InAgSTe (Cc, No. 9), (010) slab, slab thickness = 8.6 Å; DFT (LDA) (remark: doubtful: it includes the strain energy of another functional's geometry); surface energy: 0.44 J/m2
aluminum antimonide (P4$_{2}$/mnm, No. 136), (100) slab, slab thickness = 15.0 Å; DFT-PBEsol; surface energy: 0.40 J/m2